Calculated properties

PBEsol run on Ag4ZrTe3S [Cm] finished: lowest zone-center optical phonon frequency (negative if imaginary) = 36.10 cm-1